Simulation summary

Ni₅Au in P4/mmm by EAM (force field) → C44 80.65 GPa, Poisson's ratio (Voigt–Reuss–Hill average) 0.338, polycrystalline longitudinal elastic wave velocity v_l 4.446 km s⁻¹, transverse sound velocity v_t of the polycrystalline aggregate 2.200 km s⁻¹, Debye characteristic temperature from elastic data 321.4 K
CaHfP in P4/nmm by PET-MAD-S 1.6 (machine-learned potential) → C44 60.57 GPa, Poisson's ratio (Voigt–Reuss–Hill average) 0.220, polycrystalline longitudinal elastic wave velocity v_l 4.906 km s⁻¹, transverse sound velocity v_t of the polycrystalline aggregate 2.939 km s⁻¹, Debye characteristic temperature from elastic data 348.8 K